Calculated properties

r2SCAN+D3(BJ)-ATM predicts that Nb(Ti) in MgZrTiO5 (Cmc21, #36) (1 in every 6 substituted) has a largest spin moment on one atom of 0.240 μB.
r2SCAN gives Hf3AuCu2Zn3 (P-62m, #189) a formation energy of -0.3 eV per atom.
MACE-MPA-0 (machine-learned potential) predicts that Sn(Al) in β-aluminum titanate (Cmcm, #63) (1 in every 12 substituted) has a substitution energy of 4.2 eV.
PBEsol predicts that neutral Va(In) (6-fold site) in Au3In4 (C2/m, #12) (28-atom simulation cell, Au-rich chemical potentials) has a formation energy of 1.3 eV.
PBEsol gives Bi substituting for Li in ferroelectric LiNbO3 (R3c) (1 in 8) a substitution energy of 5.1 eV.
r2SCAN+D3(BJ)-ATM predicts that a 2D sheet of Sb2OSSe (C2/m, #12) (2 layers thick) has an electron affinity of 3.6 eV.
EAM (force field) predicts that Zr4TiPt (Amm2, #38) (remark: doubtful: it relaxed to a cell whose proportions differ from the given one's by over 8%) has a volume of 21 Å³ per atom.
r2SCAN gives Sb substituting for Ge in BaMg2Zn2Ge2 (R-3m) (1 in 8) (remark: doubtful) a substitution energy of -0.1 eV.
r2SCAN+D3(BJ)-ATM gives Ta substituting for Al in AgAlTe2 (I-42d) (1 in 8) a net spin moment of the cell of 2 μB and a largest spin moment on one atom of 1.283 μB.
HSE06 gives the (10-10) surface of KBiS2 (P-3m1) (10.5 Å film) an electron affinity of 3.2 eV.
HSE06 predicts that neutral Va(Hf) in HfNbZn2 (P4/mmm, #123) (simulation box of 32 atoms) has a density of states within about 0.4 eV of the Fermi level of 0.506 states/eV per atom.
HSE06 gives V substituting for Ge in orthorhombic GeS (Pnma) (1 in 16) (remark: doubtful) a theoretical widest gap near the Fermi level of 1.701 eV. Measurements on undoped GeS (Pnma) find a band gap of 1.6 eV.